DFT results

Task: estimate the GGA-PBEsol result for Zn<sub>2</sub>Pd<sub>3</sub>O<sub>8</sub> (space group C2/m).
Answer: calculated E<sub>g</sub> (direct) 1.150 eV

Task: estimate the HSE06 result for the (100) surface plane of ordered Ga<sub>0.2</sub>Al<sub>0.8</sub>N (space group I-4) (10.4 Å thin film).
Answer: calculated E<sub>g</sub> (direct) 1.989 eV

Task: estimate the LDA result for a 2D sheet of ordered InTe<sub>0.5</sub>Se<sub>0.5</sub> (space group P-3m1) (1-layer).
Answer: calculated E<sub>g</sub> (direct) 1.033 eV

Task: estimate the HSE06 result for the (11-20) surface plane of Zn<sub>3</sub>HgCdTe<sub>5</sub> (space group R3m) (8.8 Å thin film).
Answer: calculated E<sub>g</sub> (direct) 2.104 eV